Computed values

| Compound | Space group | System | Theory | Remark | net magnetic moment of the simulation cell (spin only) [μ_B] |
|---|---|---|---|---|---|
| MgZrIrCo | F-43m, #216 | Ni-on-Co substitution (NiCo), site fraction 1/8 | r2SCAN meta-GGA | doubtful | 2.47 |